With PW6B95-D3(BJ)//ωB97X-D3(BJ), we obtain for the gas-phase reaction IrH2F4 + H2 → IrH3F3 + HF (remark: the same calculation in ωB97M-V missed its lab check on transition metals' reaction enthalpies; a species has a lower, rearranged form; strong spin-orbit coupling is left out; a species is a high-lying quartet, not what would really form) a reaction enthalpy ΔHr (298 K) of 61.8 kJ mol⁻¹.